According to PBEsol, monoclinic Na2AuCoO4 [Pm] has a magnetic moment of 0.00 Bohr magnetons per atom. According to r2SCAN, rhombohedral BaMg2Sb2O8 [R-3] has a me* of 0.42 m0. At the N12 level, Ni10SnSi [C2/m] shows a density of states within about 0.4 eV of the Fermi energy of 1.309 states/eV per atom and a maximum site-projected spin moment of 0.000 μ_B. According to r2SCAN, rhombohedral In5N4P [R3m] (at 20 GPa) (remark: without LO-TO splitting) has a top zone-centre optical mode of 660 cm⁻¹. At the PET-MAD-S 1.6 (machine-learned potential) level, tetragonal TaRu5Si4 [P4/mmm] shows a K0 of 225 GPa. According to r2SCAN, orthorhombic Y3TaS7 [Cmcm] (remark: doubtful) has a me* of 0.43 m0. At the r2SCAN level, trigonal NbRuC [P3m1] shows a ρ of 8.858 g cm⁻³, an average distance from each atom to its closest neighbor of 2.093 Å, a lattice constant a of 3.151 Å, a lattice parameter c of 4.492 Å and an average distance from the Ru site to its 3 nearest neighbors of 2.040 Å. At the LDA level, trigonal SnGeTe3 [P-31m] shows a heat of formation of -0.12 eV per atom. According to r2SCAN, Zn2Al3 [R-3m] has a ρ of 4.560 g cm⁻³, an average distance from each atom to its closest neighbor of 2.767 Å, a lattice constant a of 2.801 Å and an average distance from the Zn site to its 12 nearest neighbors of 2.786 Å. According to optB86b-vdW, CuAuMg6Zn4 [Imm2] (remark: doubtful: it includes the strain energy of another functional's geometry) has a heat of formation of -0.15 eV per atom. According to PBEsol, tetragonal SrMg2Ag4 [I4/mmm] has an electrical resistivity at 300 K of 10.2 μΩ·cm. At the LDA level, trigonal CsKSbF6 [P3m1] (on the lattice of CsKBiF6) (remark: doubtful: it relaxed to a cell whose proportions differ from the given one's by over 8%) shows a calculated energy gap of 0.00 eV.